| crystal | symmetry | case | theory | remark | formation enthalpy [eV atom⁻¹] |
|---|---|---|---|---|---|
| Nb3Ca2NaO10 | P4/mmm, no. 123 | - | GGA-PBEsol | doubtful: it includes the strain energy of another functional's geometry | -2.81 |
| ordered W0.5Mo0.5O3 | P4/nmm, no. 129 | - | GGA-PBE | - | -2.06 |
| AlInO3 | R-3c, no. 167 | - | WC | doubtful: it includes the strain energy of another functional's geometry | -2.27 |
| Cd2Ni3Co3N2 | P-4m2, no. 115 | - | r²SCAN | doubtful: it includes the strain energy of another functional's geometry | -0.01 |
| Ag5AsS4 | Cmc21, no. 36 | - | GGA-PBEsol | - | -0.08 |
| Ru2Ta2CN3 | C2/m, no. 12 | - | GGA-PBEsol | - | -0.23 |
| Al3Cd5 | Amm2, no. 38 | - | PET-OMat-S (machine-learned potential) | - | 0.13 |
| Zr2BiLiO6 | R3, no. 146 | - | GGA-PBEsol | - | -2.66 |
| Co4WTa | P-6m2, no. 187 | - | GGA-PBEsol | - | -0.15 |
| MnFe2Pd4Pt5 | Pmm2 | - | SevenNet-l3i5 (machine-learned potential) | - | -0.20 |
| PbCsI2Br | Pmmm, no. 47 | optimization started from an orthorhombic Pmmm cell | PET-OMat-S+D3(BJ) (machine-learned potential) | - | -1.35 |
| MgGeN2 | P3m1 | - | PET-OMat-S (machine-learned potential) | - | -0.43 |
| AlCu2Pt | R-3m, no. 166 | - | PET-OMat-S (machine-learned potential) | - | -0.17 |
| MoWS2Te2 | P3m1, no. 156 | - | rev-vdW-DF2 | - | -0.50 |
| CuIn2 | Fm-3m | - | GGA-PBEsol | - | -0.03 |
| MgCdZn2Te4 | P3m1 | - | MACE-MPA-0 (machine-learned potential) | - | -0.58 |